grain boundary diffusion of Sb along the Σ5 (310)[001] symmetric tilt grain boundary in fcc Rh by PBEsol (remark: the same calculation in r2SCAN missed its lab check) -> segregation energy from its most stable site in bulk Rh (negative if bound) -0.72 eV